Calculations on an unsupported 6-cation-layer (001) slab cleaved from ferroelectric o-Hf0.5Zr0.5O2 (Pca21) (polar axis ∥ c, alternating Hf/Zr planes, 1 HCl added per face per 26 Å², +/− faces from as-cut P) with LDA on r²SCAN+rVV10 geometries (remark: not checked against measurements; the film left that phase as it relaxed, and what it became depends on the search; rough, as the bare film leaves this phase) yield a reaction energy per HCl taken up by the bare film (negative if exothermic) of -2.239 eV.

With r²SCAN on r²SCAN+rVV10 geometries, we obtain for an unsupported 5-cation-layer (111) slab cleaved from ferroelectric o-HfO2 (Pca21) (polar c axis, coverage of 4 H2O per 45 Å² on each face) (remark: the same calculation in r2SCAN+rVV10 missed its lab check; includes the effect of the field from its faces' net charge) a reaction energy per H2O taken up by the bare film (negative if exothermic) of -1.189 eV.

Calculations on a freestanding ZrO2 thin film with (111) surfaces and 5 cation layers derived from the cubic P-43m structure (after adsorption of 4 H2O per 45 Å² on each of the two surfaces) with r²SCAN on r²SCAN+rVV10 geometries (remark: the same calculation in r2SCAN+rVV10 missed its lab check; the film left that phase as it relaxed, and what it became depends on the search; the bare film was held to its symmetry) yield a reaction energy per H2O taken up by the bare film (negative if exothermic) of -1.109 eV.